DFT results

bare monoclinic HfO2(-111), surface O atom (bonded to 2 Hf, and to Si of the adsorbate; 0.1 Å above the adsorbate-free surface's top heavy atom) beside the adsorbed product of the step SiH(NMe2)3 → SiH(NMe2)2* + NMe2*, coverage 0.76 per nm²; HSE06 ΔSCF on r2SCAN+rVV10 geometries (remark: its lab check passed, but had no case like this; the product may have lower forms); BE(O 1s) relative to E_vac of the surface prior to adsorption (single-line experimental calibration) 536.62 eV; O 1s binding energy shift relative to the substrate peak 1.14 eV
hydroxylated α-Al2O3(0001) slab carrying 15.3 bridging OH groups per square nanometer of surface, surface O atom (bonded to 2 Al, and to Ti of the adsorbate; level with the adsorbate-free surface's top heavy atom; one of 2 alike) beside the adsorbed product of the step O-H* + O-TiCl3* → (O)2TiCl2* + HCl (earlier: TiCl4 binds at O-H and loses Cl as HCl), adsorption density 0.73 nm⁻²; PBEsol ΔSCF on r2SCAN+rVV10 geometries (remark: its lab check passed, but had no case like this; the product may have lower forms); BE(O 1s) relative to E_vac of the surface prior to adsorption (single-line experimental calibration) 534.43 eV; O 1s binding energy shift relative to the substrate peak 0.08 eV
F-terminated amorphous SiO2 (4.1 F nm⁻²), surface O atom (bonded to 2 Si, and to Hf of the adsorbate; 0.5 Å below the adsorbate-free surface's top heavy atom) beside intact adsorbed Hf(NEtMe)4, adsorption density 0.69 nm⁻²; PBEsol ΔSCF on r2SCAN+rVV10 geometries (remark: its lab check passed, but had no case like this; one small patch, and a learned potential made the glass; the surface is metastable, as it has a lower form); BE(O 1s) relative to E_vac of the surface prior to adsorption (single-line experimental calibration) 538.07 eV; O 1s binding energy shift relative to the substrate peak -0.70 eV